{"formula": "ScTlSe2O8", "sg": "No. 164", "xc": "PBEsol", "electron effective mass [m0]": 0.62}
{"formula": "Rh4Sb4SeS3", "sg": "No. 146", "xc": "r²SCAN", "electron effective mass [m0]": 2.13}
{"formula": "PbZn5S5Se", "sg": "P3m1", "case": "on the lattice of HgZn5S5Se", "xc": "PBEsol", "electron effective mass [m0]": 0.94}
{"formula": "Li2ZnSiTe4", "sg": "I-4", "xc": "PBEsol", "electron effective mass [m0]": 0.69}
{"formula": "Cs2KRbMg2Cd2Sb4", "sg": "Fmm2", "case": "+2.4% uniaxial strain along [100], other dimensions held", "xc": "TASK", "electron effective mass [m0]": 0.23}
{"formula": "Sr2ScAuO6", "sg": "No. 225", "case": "pressure: 9 GPa", "xc": "SCAN", "remark": "doubtful", "electron effective mass [m0]": 0.50}
{"formula": "Mg2SiS4", "sg": "P-3m1", "case": "-1% uniaxial strain along [11-20]", "xc": "r2SCAN+D3(BJ)", "electron effective mass [m0]": 0.34}
{"formula": "Cs2ZnClI3", "sg": "No. 71", "case": "lattice parameters set to Cs2CdClI3 values", "xc": "PBEsol", "electron effective mass [m0]": 0.48}
{"formula": "Rb2ZnPo2", "sg": "No. 72", "xc": "PBEsol", "electron effective mass [m0]": 0.14}
{"formula": "C6H6N2O2Te", "sg": "No. 2", "case": "pressure: 0.5 GPa", "xc": "HSE06+D3(BJ)", "electron effective mass [m0]": 2.09}
{"formula": "KMnCl3", "sg": "No. 221", "case": "-2% (111) biaxial strain", "xc": "r²SCAN", "remark": "doubtful", "electron effective mass [m0]": 5.77}
{"formula": "NaAlSiS4", "sg": "No. 82", "xc": "PBEsol+D3(BJ)", "remark": "doubtful", "electron effective mass [m0]": 0.49}